DFT results

1. KGeIO6 [P312, no. 149]: DFT-r2SCAN theoretical bandgap 3.47 eV
2. Na5VO4(SO4) [P21, no. 4]: DD-r2SCANH theoretical bandgap 8.39 eV
3. KInIBr [P4/mmm]: DFT-PBE theoretical smallest direct gap 1.65 eV
4. NaLaTe2 [Fd-3m, no. 227]: DFT-PBE net magnetic moment μ 0.00 μB per atom
5. rock-salt CrN [Fm-3m, no. 225]: DFT-r2SCAN E_f -0.83 eV atom⁻¹ [experiment: formation enthalpy -29.8 kcal/mol (298 K)]
6. Rh3Tl4Pb2 [I4/mcm, no. 140]: DFT-r2SCAN density 13.08 g/cm^3, cohesive energy per atom 3.42 eV atom⁻¹, density of states at the Fermi energy 0.51 per eV per atom
7. Na3TlCl4 [Pm-3m]: r2SCAN+rVV10 net magnetic moment μ 0.00 μB per atom
8. AgSr2O3 [Immm, no. 71]: DFT-r2SCAN E_f -2.11 eV atom⁻¹